Simulation summary

cesium potassium chloride (CsK2Cl3) (space group Immm), (010) surface, 6.6 Å film | HSE12 | electron affinity 0.84 eV
ordered In0.5Al0.5Te (space group R3m), (11-20) surface, 6.1 Å film | DFT-r2SCAN | electron affinity 4.00 eV
Bi2Sb2S3Te3, Pb substituting for Bi in a sheet, 1 in 4 | DFT-HSE06 (remark: doubtful) | electron affinity 5.42 eV
InSbSe2 (space group R-3m), (10-10) surface, 9.6 Å film | TASK | electron affinity 3.60 eV
InLiI4O12 (space group P-1), sheet, 1 layer | GAM | electron affinity 3.39 eV
VPbAsO6 (space group P312), (11-20) surface, 10.0 Å film | DFT-HSE06 | electron affinity 4.82 eV
Pb7S2Se2Te3 (space group P-1), (110) surface, 8.5 Å film | DFT-r2SCAN | electron affinity 3.73 eV
MgCd4Se5 (space group I-4), (100) surface, 14.4 Å film | r²SCAN+D3(BJ) | electron affinity 4.78 eV
low-cristobalite BeF2, (001) surface, 6.6 Å film | DFT (LDA) | electron affinity 2.85 eV
calcium bismuth fluoride (Ca2BiF) (space group P2_1/c), (001) surface, 3.4 Å film | DFT-r2SCAN | electron affinity 2.45 eV
LiNa2PSe4 (space group I-4), (100) surface, 10.7 Å film | PBEsol+D3(BJ) | electron affinity 3.87 eV
rubidium zinc phosphide (RbZnP) (space group P6_3/mmc), (11-20) surface, 6.1 Å film | DFT (LDA) | electron affinity 2.91 eV
YBO2Se (space group Cmc2_1), (100) surface, 5.6 Å film | TASK | electron affinity 0.95 eV
ordered ZnS0.2Te0.8 (space group Imm2), (100) surface, 6.3 Å film | DFT-HSE06 | electron affinity 3.32 eV
GaInNAs (space group Pmc2_1), (110) surface, 9.9 Å film | N12 | electron affinity 4.19 eV
Hg2SiS4 (space group I-42m), (100) surface, 8.7 Å film | DFT-PBEsol | electron affinity 4.45 eV